Simulation summary

Ti3O in R-3, no. 148 by r2SCAN meta-GGA => ΔE_f -1.52 eV atom⁻¹
Sr2Rh5B4 in Fmmm, no. 69 by linear response in r2SCAN => electron-phonon coupling constant 0.66